{"compound": "P-AuBr", "system": "-0.75% uniaxial strain along [100]", "method": "revPBE+D3(BJ)", "hole mass (harmonic mean over directions) [m_e]": 0.732}
{"compound": "ordered Zr₀.₅Ti₀.₅Cl₄", "space_group": "P2", "system": "+0.5% biaxial strain in the (001) plane", "method": "LDA", "remark": "doubtful", "mean electron effective mass [m_e]": 5.23}
{"compound": "Al₃As₂Sb", "space_group": "P3m1", "method": "PBEsol+D3(BJ)", "remark": "doubtful: it includes the strain energy of another functional's geometry", "formation energy [eV/atom]": -0.22}
{"compound": "Cu2NiSn", "space_group": "Pm", "system": "+4.5% shear strain between [001] and [010]", "method": "LDA (VWN)", "density of states within about 0.2 eV of the Fermi level [states/eV per atom]": 0.431}
{"compound": "ordered CdSn₀.₅Si₀.₅O₃", "space_group": "R3", "method": "r²SCAN", "remark": "doubtful", "hole mass (harmonic mean over directions) [m_e]": 2.458}
{"compound": "Cu3Au-type Ni₃Pt", "method": "WC", "formation energy [eV/atom]": -0.06}
{"compound": "AlBN₂", "space_group": "P3m1", "method": "revTPSS", "computed smallest direct gap [eV]": 4.998}
{"compound": "HfTiO4", "space_group": "Pc", "system": "-1% uniaxial strain along [100]", "method": "GGA-PBE", "computed smallest direct gap [eV]": 2.904}